Simulation summary

α-quartz SiO2 [P3221], C on Si's site next to Ge on Si's site, charge 0, C1 symmetry, local vibrational mode: the 3rd highest of 5, in a phonon gap by r2SCAN => fractional contribution of the defect's carbon atom to the kinetic energy of the mode 0.54, modal KE fraction (O neighbour, 1.40 Å from defect C) 0.09, modal KE fraction (O neighbour, 1.38 Å from defect C) 0.03, angle of the mode eigenvector to the crystallographic c axis at the defect's carbon atom 35 °